At the r²SCAN+rVV10 with HSE06 band edges level, triclinic Nb₂Se₉ (001) covered by tetragonal TiAl (001) (remark: this method failed a lab check: a barrier's change between two metals on one substrate) shows a φBn of 0.25 eV and a φBp of 1.24 eV.

At the r²SCAN+rVV10 level, face-centered cubic Pt (110) with a body-centered cubic W (110) overlayer shows a work of separation per unit area of 5.90 J/m^2, a shortest film–substrate distance of 2.59 Å and a ΔΦ (film relative to the substrate) of -0.54 eV.

At the dielectric-dependent PBE0 level, amorphous Mg0.8Nb0.2O1.11N0.12 on monolayer MoTe2 (remark: a learned potential made the glass; this method failed its lab check) shows a calculated Eg of the dielectric of 5.411 eV.

At the r²SCAN+rVV10 level, rhombohedral LaAlO₃ (011̄2) with a tetragonal NbPd₃ (001) overlayer shows a shortest film–substrate distance of 1.92 Å.